DFT results

Task: estimate the r2SCAN result for tetragonal Cr5B3 (I4/mcm, #140).
Answer: density 6.73 g/cm³, energy above competing phases 39 meV/atom, cohesive energy 4.78 eV/atom and states at Fermi level 0.70 per eV per atom

Q: What does r2SCAN give for trigonal Sr3MgSb2O9 (P-3m1, #164)?
A: The density is 5.87 g/cm³, the energy above competing phases is -16 meV/atom and the cohesive energy is 5.05 eV/atom.

Q: What does r2SCAN give for triclinic tetrasodium silicate (P-1, #2)?
A: The density is 2.71 g/cm³, the energy above competing phases is -72 meV/atom and the cohesive energy is 4.54 eV/atom.
Experimentally, Na4SiO4 (P-1) has a density of 2.5 g/cm³.

Q: What does r2SCAN give for monoclinic BaCuN (C2/c, #15)?
A: The density is 5.76 g/cm³, the energy above competing phases is -37 meV/atom, the cohesive energy is 4.06 eV/atom and the states at Fermi level is 0.02 per eV per atom.

Q: What does r2SCAN give for Ca2Co2Cl (P63/mmc)?
A: The density is 3.67 g/cm³, the energy above competing phases is 38 meV/atom, the cohesive energy is 3.77 eV/atom and the states at Fermi level is 0.27 per eV per atom.

Q: What does r2SCAN give for orthorhombic Fe3Ga2Si4 (Cmcm, #63)?
A: The density is 6.31 g/cm³, the energy above competing phases is 90 meV/atom, the cohesive energy is 4.40 eV/atom and the states at Fermi level is 0.20 per eV per atom.

Q: What does r2SCAN give for orthorhombic Gd3TcO7 (Amm2, #38)?
A: The density is 7.72 g/cm³ and the cohesive energy is 6.58 eV/atom.

Task: estimate the r2SCAN result for Rb3(CO3)F (R-3c).
Answer: density 3.72 g/cm³, energy above competing phases 6 meV/atom and cohesive energy 4.53 eV/atom